PtSe (P42/mmc)
functional: r2SCAN
bulk modulus: 119 GPa

NbRuNiCu (Pmmm)
functional: PBEsol
bulk modulus: 236 GPa

NbW6 (R-3m)
functional: PBEsol
bulk modulus: 304 GPa

LuHfSbO6 (P312)
functional: PBEsol
bulk modulus: 157 GPa